DFT results

Calculations on CdZn₅Se₄Te₂ [P31m] with SevenNet-l3i5 (machine-learned potential) yield a formation energy from the elements of -0.61 eV per atom.
With PET-OMat-S (machine-learned potential), we obtain for MgHfPtZn [P-42m] a formation energy from the elements of -0.62 eV per atom.
With GGA-PBEsol, we obtain for In₂CoSn [P6₃/mmc] a formation energy from the elements of 0.14 eV per atom.
Calculations on CoAl₇ [Fm3̄m] with HSE (remark: doubtful: it includes the strain energy of another functional's geometry) yield a formation energy from the elements of 0.03 eV per atom.
With LDA, we obtain for Ba₂In₂O₅ [Ima2] (remark: doubtful: it includes the strain energy of another functional's geometry) a formation energy from the elements of -2.35 eV per atom.
Calculations on Cd₆BeTe₇ [R3m] with MACE-MPA-0 (machine-learned potential) yield a formation energy from the elements of -0.42 eV per atom.
Calculations on CaLaCd [I4mm] with HSE (remark: doubtful: it includes the strain energy of another functional's geometry) yield a formation energy from the elements of -0.19 eV per atom.
With r²SCAN, we obtain for Sn5SSe4 [I4/m] a formation energy from the elements of -0.40 eV per atom.